compound	case	functional	remark	result
α-Al₂O₃ (0001) (hydroxylated, bridging OH: 15.3 nm⁻²)	Si atom (in C4H13N2Si; bonded to H and 2 N, and to O of the surface) of the adsorbed product of the step O-H* + SiH(NMe2)3 → O-SiH(NMe2)2* + HNMe2, areal coverage of 0.73 per square nanometer	HSE06 ΔSCF on r2SCAN+rVV10 geometries	not checked against measurements; the product may have lower forms	core-level Si 2p3/2 binding-energy shift (relative to Si bonded to H and 3 N in gaseous SiH(NMe2)3) -0.42 eV
the gas-phase reaction SiH3(NHiPr) → SiH4 + HN=CMe2	-	transition-state theory on ωB97M-V//PBE0-D3(BJ)	not checked against measurements	log10 of the high-pressure-limit unimolecular rate constant k∞ in s⁻¹ at 200 °C -20.6; log10 of the high-pressure-limit unimolecular rate constant k∞ in s⁻¹ at 300 °C -14.7; log10 of the high-pressure-limit unimolecular rate constant k∞ in s⁻¹ at 400 °C -10.6